## monoclinic Hg3SnSe2F6 (C2/m)
r2SCAN meta-GGA results
calculated minimum direct energy gap: 3.18 eV
calculated band-gap energy (incl. SOC): 2.88 eV